First-principles data

Pt2ZnBaO6 in Amm2, No. 38; DFT (PBEsol) (remark: doubtful); mean electronic dielectric constant ε_∞: 8.376; static refractive index n(0) averaged over directions: 2.894
Pd2LaMgGe2 in P-3m1, No. 164; r2SCAN meta-GGA; density of states within about 0.2 eV of the Fermi energy: 0.508 states/eV per atom; free-carrier plasma energy averaged over all directions: 5.015 eV; basal-plane Drude plasma energy ħω_p: 5.384 eV; intraband plasma energy for polarisation parallel to the c axis: 4.181 eV; (ρλ)_avg over directions: 12.46 10⁻¹⁶ Ω m²; ρ_0λ within the basal plane: 10.85 10⁻¹⁶ Ω m²
Ag2CdPbS2Se2 in Fmm2; MACE-MPA-0 (machine-learned potential); softest optical mode frequency at q = 0 (negative if unstable): 32.45 cm⁻¹
Mg7Se2Te5 in R3m, No. 160; r2SCAN meta-GGA (remark: without LO-TO splitting); highest phonon wavenumber at q = 0 (without LO–TO splitting): 317 cm⁻¹
Cs2GeCl5Br in I4mm; vdW-DF2 (remark: without LO-TO splitting); highest phonon wavenumber at q = 0 (without LO–TO splitting): 249 cm⁻¹
BiLi2NaBr6 in R-3, No. 148, +1.5% (0001) biaxial strain; r2SCAN meta-GGA (remark: without LO-TO splitting); highest phonon wavenumber at q = 0 (without LO–TO splitting): 241 cm⁻¹
AlTlCu2Se4 in I-4, No. 82; DFT-LDA; heat of formation: -0.42 eV atom⁻¹
Lu3MoO6 in R-3; mBEEF (remark: doubtful: it includes the strain energy of another functional's geometry); heat of formation: -3.29 eV atom⁻¹
B4AsN3 in P-43m, No. 215; HSE06 hybrid DFT; calculated VBM–CBM gap: 1.64 eV
V2NbTaN4 in Pmm2, No. 25; HSE06 hybrid DFT; density of states within about 0.2 eV of the Fermi energy: 0.038 states/eV per atom
tetradymite (Bi2Te2S) in R-3m, No. 166; BEEF-vdW (remark: without LO-TO splitting); highest phonon wavenumber at q = 0 (without LO–TO splitting): 190 cm⁻¹
RhIrBaO6 in P312, No. 149; DFT-LDA; heat of formation: -1.63 eV atom⁻¹
Al2AgCuSe2Te2 in P1, No. 1; SG4; direction-averaged hole mass m_h (harmonic mean): 0.265 m0; maximum zone-centre vibrational frequency of the computational cell: 350.1 cm⁻¹
MoAl in Fd-3m; SevenNet-0 (machine-learned potential) (remark: without LO-TO splitting); highest phonon wavenumber at q = 0 (without LO–TO splitting): 287 cm⁻¹
Ba2Ge3Sn in Pmm2, No. 25; PET-OMat-S (machine-learned potential); heat of formation: -0.51 eV atom⁻¹
Cs2NbF4 in I4/mmm; r2SCAN-L; atomic volume: 20.0 Å³ per atom
FePtRhGe in F-43m; MS-PBEl; atomic volume: 13.9 Å³ per atom
CaAu2SiS4 in Pmn21, No. 31; PET-MAD-S 1.6 (machine-learned potential); atomic volume: 23.3 Å³ per atom
CdLi2GeBr6 in R3, No. 146; PET-OMat-S (machine-learned potential); K_0: 25 GPa
Ba3As2Sb in P-62m, No. 189; optB88-vdW (remark: doubtful: the gap is so narrow that the bands may be crossed or inverted); calculated VBM–CBM gap: 0.13 eV
Heusler Ni2MnSb in Fm-3m, No. 225; MS2 (remark: doubtful: it includes the strain energy of another functional's geometry); heat of formation: -0.17 eV atom⁻¹
Al5GaN6 in P3m1, No. 156, uniaxially strained by -1% along [0001]; HSE06 hybrid DFT; calculated VBM–CBM gap: 4.14 eV
Al4PAs2Sb in P-42m, No. 111, uniaxially strained by -1.2% along [110]; DSH; calculated lowest direct band-gap energy E_dir: 1.286 eV
Si5C3Ge2 in I-4m2, -1.6% biaxial strain in the (001) plane; HISS; density of states within about 0.2 eV of the Fermi energy: 0.114 states/eV per atom; average in-plane normal stress (+ tensile, − compressive): -4.250 GPa